DFT-PBEsol predicts that ZrNb3C2N2 [P3m1] (remark: without LO-TO splitting) has an ω_max(Γ) of 664 cm⁻¹. DFT-PBEsol predicts that YZr2Ni2 [I4/mmm] (remark: without LO-TO splitting) has an ω_max(Γ) of 259 cm⁻¹. HSE06+D3 gives 1T-SnSe2 [P-3m1] (+1.5% shear strain between [11-20] and [1-100]) (remark: without LO-TO splitting) an ω_max(Γ) of 259 cm⁻¹. DFT-PBEsol predicts that Y2SiMoO8 [I-4] (remark: without LO-TO splitting) has an ω_max(Γ) of 875 cm⁻¹.